AgAl [P21/m]
functional: r²SCAN+D3(BJ)-ATM+SOC
density of states within about 0.2 eV of the Fermi level: 0.220 states/eV per atom